DFT results

With r2SCAN+rVV10, we obtain for the etch step (*Si)3SiCl + HCl(g) → (*Si)2SiCl2 + *SiH (HCl breaking the Si-Si back bond) on mono-Cl-terminated Si(111), one Cl per top-layer Si (1.15 nm² slab cell) (remark: other bonds change too) a Si-Cl distance of the newly formed bond in the product of 2.05 Å and a Si-H distance of the newly formed bond in the product of 1.50 Å.